formula  symmetry  system  method  remark  result
reaction Cu(hfac)2(g) + 3 Al(C2H5)3(g) → CuAl(s) + 2 Al(C2H5)2(hfac)(g) + 5 C2H4(g) + 5/2 H2(g)  -  hfac: hexafluoroacetylacetonate  ωB97M-V with measured sublimation enthalpies and rev-vdW-DF2's formation energy of the solid  this method missed its lab check  ΔH$_{r}$ at 298 K -1.17 eV
(2×1)-reconstructed Si(100) surface with each dimer atom capped by a single H  -  etch step (*Si)2(*SiH)Si• + HCl(g) → (*Si)2(*SiH)SiCl + H(g) (the dangling bond taking Cl from HCl), cell area 1.18 nm²  r2SCAN+rVV10  its k-points omit Γ, so the gap may be too wide  vacuum-aligned HOMO level of the starting slab -5.10 eV; slab LUMO energy vs. vacuum before the reaction step -3.97 eV; highest occupied orbital energy ε$_{HOMO}$ of the slab relative to E$_{vac}$ (post-step, any volatile product removed) -5.46 eV
N3≡Ga• dangling bond near the Si$_{3}$N$_{4}$/Al$_{0.25}$Ga$_{0.75}$N polar-face interfaces  -  0.6 Å into the Al0.25Ga0.75N from interface 1, the metal face, (0001), of Al0.25Ga0.75N against Si3N4, total charge 0, reaction: Ga• + H2 → Ga-H + H  HSE06  one path at one site in one model; an end point may not be fully relaxed; not checked against measurements  reaction energy at infinite separation of reactants and products 1.05 eV
m-hafnium oxide  -  pair made of Ti at the Hf position and a Li interstitial defect (Ti$_\text{Hf}$–Li$_\text{i}$), lowest formation energy configuration for each q  HSE06  the supercell may bias an open shell's anisotropy; not checked against measurements  formation energy change ΔE$_{form}$ at the VBM for defect charge -1 and a -1.5% hydrostatic change in cell volume 74 meV; formation energy change ΔE$_{form}$ at the VBM for defect charge -1 and a +1.5% hydrostatic change in cell volume -57 meV; change in defect formation energy at -2% biaxial strain in the (001) plane for charge state -1, with the Fermi level at the VBM 195 meV; change in defect formation energy at +2% biaxial strain in the (001) plane for charge state -1, with the Fermi level at the VBM -175 meV; formation energy change ΔE$_{form}$ at the VBM for defect charge -1 (uniaxial stress ∥ [100], -1% strain) 79 meV; formation energy change ΔE$_{form}$ at the VBM for defect charge -1 (uniaxial stress ∥ [100], +1% strain) -80 meV
N$_{2}$_i molecule in a-In-Ga-Zn-O at an In:Ga:Zn atomic ratio of 3:1:1  -  -  HSE06 (relaxed in HSE06)  a learned potential made the glass; not checked against measurements; a lower hop is often missed; one hop doesn't show how mobile it is  standard deviation of the lowest single-hop N$_{2}$ migration barrier over void-adjacent sites in charge state 0 0.74 eV
Mo(N(CH3)2)4 adsorbed on Si-terminated tetragonal MoSi2(112) precovered with 19.4 Mo per nm²  -  supercell area of 1.65 nm²  rev-vdW-DF2  -  net atoms-in-molecules (AIM) charge of the adsorbate -0.66 e; Δφ on adsorption -1.06 eV; wavenumber of the stiffest harmonic adsorbate mode 3048 1/cm
amorphous oxide of Ga and Zn in the atomic ratio 5:1  -  O atom (bonded to 2 Ga and 1 Zn; 2.90 Å from the defect) at an O vacancy holding one H (charge +1; as H on metal; the missing O was bonded to 3 Ga; nearest metals Ga at 1.8 Å, Ga at 2.3 Å, Ga at 3.1 Å, Zn at 3.1 Å and Ga at 3.5 Å)  r2SCAN  such values missed their lab check; a learned potential made the glass  ¹⁷O quadrupolar coupling constant C_Q 5.29 MHz; EFG tensor asymmetry 0.69
AlN  P63mc  cleavage through a sheet of Zn on Al sites in the (10-10) plane, wurtzite structure, 1.62 Zn per nm² or 1 per 4 primitive cells of the plane, neutral cell, cut between atomic planes 1.79 Å apart, with Al and N outermost on both sides, with Zn in the crystal before cleaving  r2SCAN  -  net Bader charge of zinc 1.10 e; shortest zinc-nitrogen distance 1.979 angstrom; magnetic moment on the Zn atom 0.08 μ_B; elongation along the sheet normal 0.04 angstrom
mono-F-terminated Ge(100)-(2×1) (one F bonded to each dimer atom)  -  etch step (*Ge)2GeF2 + F(g) → (*Ge)GeF3 + *Ge• (F• breaking the Ge-Ge back bond; once the site has reacted with 1 F2), 1.28 nm² supercell  r2SCAN+rVV10  its electronic state is in doubt  length of the newly formed Ge-F bond in the product 1.73 angstrom
amorphous Si$_{2}$N$_{2}$O with 1.7 × 10¹⁴ NH$_{2}$/cm², 3.4 × 10¹⁴ OH/cm² and 3.4 × 10¹⁴ NH/cm²  -  etch step (*N)(*O)2SiF + HCl(g) → (*N)(*O)SiClF + *OH (HCl breaking the Si-O back bond), bond cleavage at the Si initially bound to F (1.59 Å), O (1.62 Å), O (1.62 Å) and N (1.70 Å), the broken bond being 1.62 Å long, 1.18 nm² cell  HSE06-D3(BJ)//r2SCAN+rVV10  its edge-sharing tetrahedra may be unusually reactive; one patch of a glass that a learned potential made; one site of one small amorphous model; the surface is metastable, as it has a lower form  theoretical thin-slab energy gap with the products still on the surface, taking surface states into account 5.28 eV
F$_{2}$ adsorbed at the bare (0001) face of β-Si$_{3}$N$_{4}$  -  coverage 0.67 per nm², reacted: split into 2 × F (on Si), 1 F-F bond opened  rev-vdW-DF2//r2SCAN+rVV10  not checked against measurements; the surface is metastable, as it has a lower form  reactive adsorption energy relative to the gas-phase molecule (negative = exothermic) -8.37 eV
decomposition of chemisorbed or physisorbed CNH to surface-bound CN and H on Ni/Si-terminated NiSi(111)  -  -  rev-vdW-DF2  not checked against measurements  reaction energy for separately adsorbed reactants and products -0.26 eV
glassy In$_{2}$O$_{3}$  -  O atom (bonded to 4 In; 3.24 Å from the defect) at an O vacancy holding one H (charge -1; as H on metal; the missing O was bonded to 4 In; nearest metals In at 1.9 Å, In at 2.2 Å, In at 2.4 Å, In at 2.4 Å and In at 3.4 Å)  HSE06 on r2SCAN geometries  such values missed their lab check; a learned potential made the glass; it may ionize in a larger cell; metals trap two of the electrons, and in HSE06 such forms are almost never as stable as charge +1; includes a lasting rearrangement of the glass  ¹⁷O quadrupolar coupling constant C_Q 1.97 MHz
amorphous oxide of In and Zn in the atomic ratio 1:2  -  Zn atom (bonded to 4 O; 2.12 Å from the defect) at an O vacancy (charge 0; the missing O was bonded to 5 Zn; nearest metals Zn at 1.7 Å, Zn at 1.8 Å, Zn at 2.0 Å, Zn at 2.1 Å and Zn at 2.5 Å)  r2SCAN  not checked against measurements; a learned potential made the glass; it may ionize in a larger cell; with the core hole its sign may differ  initial-state zinc 1s core-electron binding energy minus its mean value in the film without defects 0.38 eV; initial-state Zn 1s core-level binding energy shift relative to the same atom in the defect-free structure 0.04 eV
ordered Hf$_{0.5}$Zr$_{0.5}$O$_{2}$  Pc  pair made of Y at the Zr position and Y at the Zr position (Y$_\text{Zr}$–Y$_\text{Zr}$), polar orthorhombic phase, Hf and Zr in alternate (001) planes, charge -1, spin 1/2, about C1 symmetry, nucleus: O with 2 Hf at 2.09 to 2.12 Å and 1 Zr at 2.22 Å, 2.71 Å from the atom with the most spin  r2SCAN on HSE06 geometries  this charge is never the stable one; in a test radical the isotropic part was over 25% off the all-electron value  isotropic hyperfine parameter a for ¹⁷O -12.2 MHz; axial component of the ¹⁷O hyperfine tensor, (A∥ − A$_{iso}$)/2 -12.0 MHz
gas-phase protolysis TaH2(CH3O)Cp2 + CH3OH → TaH(CH3O)2Cp2 + H2  -  -  transition-state theory with Eckart tunneling on ωB97M-V//ωB97X-D3(BJ)  this method missed its lab check on rates; part of the path wasn't followed, so the barrier may be higher  log10 of the fraction of collisions leading to reaction at 100 °C (high-pressure limit) -17.1; log10 of the fraction of collisions leading to reaction at 200 °C (high-pressure limit) -14.6; log10 of the fraction of collisions leading to reaction at 300 °C (high-pressure limit) -13.0; log10 of the fraction of collisions leading to reaction at 400 °C (high-pressure limit) -11.8